GGA-PBEsol predicts that As substituting for O in LaYO3 (P-6m2) (1 in 18) has a net spin moment of the cell of 1 μB and a largest spin moment on one atom of 0.477 μB. r2SCAN+D3(BJ) gives a sheet of vanadyl dibromide (Immm) (2L) an electron affinity of 6.4 eV.